We ran optB86b-vdW on zinc-blende SiGe [No. 216] (+2% uniaxial strain along [111], other dimensions held) (remark: doubtful: the k-points may have missed a band edge, or a crossing of bands) and found that its conduction-band effective mass is 0.29 m_e.
We ran DFT (PBEsol) on Nb1 O5 Ta1 [No. 10] (+2.25% shear strain between [001] and [010]) and found that its conduction-band effective mass is 0.66 m_e.
When Ge1 O8 Si2 Sn1 [No. 5] (+1% uniaxial strain along [100]) is calculated with DFT (PBE), the conduction-band effective mass is 0.61 m_e.
We ran DFT (PBE) on Br6 Rb2 Sn1 Sr1 [No. 14] and found that its conduction-band effective mass is 0.33 m_e.
When In1 N3 Sc1 Y1 [No. 156] (+3.6% shear strain between [11-20] and [0001]) is calculated with DFT (PBE) (remark: doubtful), the conduction-band effective mass is 0.50 m_e.
We ran optB86b-vdW on AgMg2GaSe4 [Pmn21] (+2.4% biaxial strain in the (010) plane) and found that its conduction-band effective mass is 0.14 m_e.
We ran DFT (PBEsol) on As1 Mg2 Rb1 Se1 [No. 119] (on the lattice of RbCd2AsSe) and found that its conduction-band effective mass is 0.13 m_e.
When Be2 S1 Te1 [No. 115] is calculated with TASK, the conduction-band effective mass is 0.30 m_e.